Simulation summary

formula & space group & system & theory & defect formation enthalpy ΔHf [eV] \\
\hline
α-Zr & P63/mmc, #194 & neutral C_i, 36-atom simulation cell, with respect to the elemental phases & PET-OMAD-S (machine-learned potential) & -1.62 \\
Al2GaP2As & P3m1, #156 & neutral Vac_Al (next to 4 P), 24-atom simulation cell, with respect to the elemental phases & DFT (PBE) & 4.51 \\